In4NPAs2 (P-42m); GFN1-xTB (tight binding); lowest optical-branch frequency at the BZ center (negative for an imaginary mode): 19.81 cm⁻¹
Ga3Al3P2Sb4 (P3m1, no. 156); PET-MAD-S 1.6 (machine-learned potential); lowest optical-branch frequency at the BZ center (negative for an imaginary mode): 33.86 cm⁻¹
LiYS2 (I41/amd, no. 141); r2SCAN; ρ_calc: 3.222 g/cc; average nearest-neighbour interatomic distance: 2.716 angstrom; unit-cell parameter a: 5.430 angstrom; cell length c: 11.18 angstrom; mean separation ⟨d⟩ between yttrium and its 6 closest neighbors: 2.719 angstrom
Cr2Ru5Ir (I4/mmm); PBEsol (remark: not the ground state; doubtful); bulk modulus K: 332 GPa
SbGaSSe2 (R3m); HSE06+D3 (remark: without LO-TO splitting); maximum zone-center phonon frequency (no LO-TO splitting): 416 cm⁻¹
MnSe2 (P63/mmc, no. 194); HSE06 (remark: not the ground state); calculated electronic band gap: 0.0 eV
Sr2LuAgF8 (I4/mmm, no. 139); r2SCAN+D3(BJ)-ATM (remark: doubtful); mh* (harmonic average over directions): 7.887 m_0
MgGaAlSe2Te2 (C2, no. 5); HSE06; calculated electronic band gap: 2.4 eV
Mo8NbW (P-1, no. 2); PET-OMat-S (machine-learned potential); lowest optical-branch frequency at the BZ center (negative for an imaginary mode): 137.3 cm⁻¹
Ti3NbZn2 (P4/mmm, no. 123); PET-OMat-S (machine-learned potential); bulk modulus K: 112 GPa
Ga4AlP2As3 (R3m), +1.5% biaxial strain in the (0001) plane; PBEsol; lowest optical-branch frequency at the BZ center (negative for an imaginary mode): 45.46 cm⁻¹
Cs2KTl3I6 (Cm, no. 8); SG4; ΔHf: -1.1 eV/atom
Mg2Sn2Se3Te (Cm, no. 8), (100) in-plane biaxial strain of -1%; PBEsol (remark: doubtful); mean electronic dielectric constant ε∞: 18.76; polarization-averaged long-wavelength refractive index: 4.331
InAl2NAs2 (I-4m2); r2SCAN (remark: without LO-TO splitting); maximum zone-center phonon frequency (no LO-TO splitting): 463 cm⁻¹
WAlSe4 (Cmmm, no. 65); HSE06; ΔHf: -0.3 eV/atom
V3N2 (R-3c, no. 167), at the lattice parameters of Nb3N2; HSE06; calculated electronic band gap: 0.0 eV